Calculated properties

When lead dioxide (space group P3̄m1, trigonal) is calculated with rev-vdW-DF2, the D_calc is 8.86 g/cm3 and the E_hull (compound itself excluded from the hull) is 120 meV/atom. In the lab, PbO2 (P42/mnm) shows a density of 9640 kg/m³ (298 K). When CsBaPt2 (space group Pmmn) is calculated with PBE, the D_calc is 8.04 g/cm3, the E_hull (compound itself excluded from the hull) is 125 meV/atom, the cohesive energy per atom is 3.87 eV atom⁻¹ and the total density of states (TDOS) at E_F is 0.29 per eV per atom. We ran r2SCAN on Rh₂BaGe₂ (space group I4/mmm, tetragonal) and found that its D_calc is 7.58 g/cm3, its E_hull (compound itself excluded from the hull) is -104 meV/atom, its cohesive energy per atom is 4.96 eV atom⁻¹ and its total density of states (TDOS) at E_F is 0.22 per eV per atom. We ran r2SCAN+rVV10 on monoclinic lithium indium chloride and found that its D_calc is 2.82 g/cm3, its E_hull (compound itself excluded from the hull) is 21 meV/atom and its cohesive energy per atom is 3.38 eV atom⁻¹. When antiperovskite SnBa₃O is calculated with PBE, the D_calc is 5.49 g/cm3, the E_hull (compound itself excluded from the hull) is -46 meV/atom, the cohesive energy per atom is 3.82 eV atom⁻¹ and the total density of states (TDOS) at E_F is 0.04 per eV per atom. We ran PBE on Ga₂ScCa (space group Pmmn, orthorhombic) and found that its D_calc is 4.07 g/cm3, its E_hull (compound itself excluded from the hull) is 36 meV/atom, its cohesive energy per atom is 3.32 eV atom⁻¹ and its total density of states (TDOS) at E_F is 0.75 per eV per atom. When GaMg₂SbO₆ (space group R3, rhombohedral) is calculated with r2SCAN, the D_calc is 5.38 g/cm3, the E_hull (compound itself excluded from the hull) is 28 meV/atom and the cohesive energy per atom is 4.87 eV atom⁻¹. When Hg₃Y₂Gd (space group P4/mmm, tetragonal) is calculated with r2SCAN, the D_calc is 10.12 g/cm3, the E_hull (compound itself excluded from the hull) is 3 meV/atom, the cohesive energy per atom is 2.85 eV atom⁻¹ and the total density of states (TDOS) at E_F is 0.86 per eV per atom. We ran r2SCAN on strontium thioaluminate (space group I422, tetragonal) and found that its D_calc is 2.71 g/cm3, its E_hull (compound itself excluded from the hull) is 27 meV/atom and its cohesive energy per atom is 4.65 eV atom⁻¹. We ran r2SCAN+rVV10 on CaCsP (space group P4/nmm, tetragonal) and found that its D_calc is 3.31 g/cm3, its E_hull (compound itself excluded from the hull) is -103 meV/atom and its cohesive energy per atom is 3.19 eV atom⁻¹. When CoTcZr₂ (space group Fm3̄m, cubic) is calculated with r2SCAN, the D_calc is 8.25 g/cm3, the cohesive energy per atom is 5.98 eV atom⁻¹ and the total density of states (TDOS) at E_F is 0.428 per eV per atom. We ran HSE06 on NaLa16Cu15O16S16 (space group I-42m) and found that its D_calc is 6.00 g/cm3. We ran r2SCAN on β-SO3 (space group P21/c) and found that its D_calc is 2.39 g/cm3, its E_hull (compound itself excluded from the hull) is -186 meV/atom and its cohesive energy per atom is 3.99 eV atom⁻¹. When it is measured, the density is 2.42 g/cm³ (asbestos-like form). When SO3 (phase not stated) is measured, the cohesive energy is 1480.8 kJ/mol (enthalpy of atomisation at 298.15 K). When Nb₃Mg₂Si₃ (space group P6₃/mcm, hexagonal) is calculated with PBE, the D_calc is 5.22 g/cm3, the E_hull (compound itself excluded from the hull) is 233 meV/atom, the cohesive energy per atom is 4.95 eV atom⁻¹ and the total density of states (TDOS) at E_F is 0.56 per eV per atom. When 6R-lead iodide is calculated with r2SCAN+rVV10, the D_calc is 5.99 g/cm3, the E_hull (compound itself excluded from the hull) is -731 meV/atom and the cohesive energy per atom is 2.73 eV atom⁻¹. Experimentally, PbI2 (P-3m1) has a density of 6.2 g/cm³ (300 K) and a cohesive energy of 139.7 kcal/mol, or 2.019 eV per atom. When In₃RbBr₄ (space group P1̄, triclinic) is calculated with r2SCAN+rVV10, the D_calc is 4.67 g/cm3, the E_hull (compound itself excluded from the hull) is 28 meV/atom and the cohesive energy per atom is 2.87 eV atom⁻¹. We ran r2SCAN on CdHg₂MgS₄ (space group P4̄m2, tetragonal) and found that its D_calc is 5.53 g/cm3, its E_hull (compound itself excluded from the hull) is 27 meV/atom and its cohesive energy per atom is 2.66 eV atom⁻¹. We ran r2SCAN on Ir₂GdP (space group P6₂22, hexagonal) and found that its D_calc is 13.20 g/cm3, its E_hull (compound itself excluded from the hull) is 33 meV/atom, its cohesive energy per atom is 6.45 eV atom⁻¹ and its total density of states (TDOS) at E_F is 0.27 per eV per atom. When Sr2OsH6 (space group Fm-3m) is calculated with r2SCAN, the D_calc is 5.58 g/cm3, the E_hull (compound itself excluded from the hull) is -191 meV/atom and the cohesive energy per atom is 3.55 eV atom⁻¹. We ran r2SCAN+rVV10 on RhBa₃O (space group Pnma, orthorhombic) and found that its D_calc is 6.35 g/cm3, its cohesive energy per atom is 4.31 eV atom⁻¹ and its total density of states (TDOS) at E_F is 0.498 per eV per atom. When MnClF (space group P4/mmm, tetragonal) is calculated with r2SCAN+rVV10, the D_calc is 3.42 g/cm3 and the cohesive energy per atom is 4.10 eV atom⁻¹. When Sc2Ru (space group I4/mcm) is calculated with PBE, the D_calc is 5.29 g/cm3, the E_hull (compound itself excluded from the hull) is -7 meV/atom, the cohesive energy per atom is 5.43 eV atom⁻¹ and the total density of states (TDOS) at E_F is 0.66 per eV per atom. When BPSe₂S₂ (space group P4̄, tetragonal) is calculated with r2SCAN+rVV10, the D_calc is 3.56 g/cm3 and the cohesive energy per atom is 3.81 eV atom⁻¹. When CuDySi (space group P6₃/mmc, hexagonal) is calculated with r2SCAN, the D_calc is 7.63 g/cm3, the E_hull (compound itself excluded from the hull) is -67 meV/atom and the total density of states (TDOS) at E_F is 0.38 per eV per atom.